Calculated properties

gas-phase reaction ZnEt2 → ZnEt + Et | PBE0-D3(BJ) | Zn-C distance to the leaving ligand in the reactant 1.941 Å | total Wiberg-Mayer bond order to the leaving ligand 0.54 | relaxed force constant of the bond that breaks 216 N/m | Bader charge on the leaving ligand in the reactant -0.40 e | electronic dissociation energy to unrelaxed fragments 316 kJ/mol
gas-phase reaction ZnMe(dmp) → ZnMe + dmp, dmp: 3-dimethylaminopropyl | PBE0-D3(BJ) | Zn-C distance to the leaving ligand in the reactant 1.965 Å | Zn-N distance to the leaving ligand in the reactant 2.345 Å | total Wiberg-Mayer bond order to the leaving ligand 0.58 | Bader charge on the leaving ligand in the reactant -0.39 e | electronic dissociation energy to unrelaxed fragments 369 kJ/mol